Simulation summary

tetragonal MnFe4Ni15 (No. 123), Mo at the Fe position (Mo_Fe) (site 1 of 2), 25% Mo doping
functional: r²SCAN+rVV10
density of states within about 0.4 eV of the Fermi level: 0.643 states/eV per atom
spin polarisation near the Fermi level: -31.69 %
net spin moment of the cell: 22.27 μB
largest spin moment on one atom: 3.758 μB

(10-10)-oriented hexagonal Mg3Y3AgZn2 surface (No. 189), film thickness 6.5 Å
functional: OFR2
work function: 2.99 eV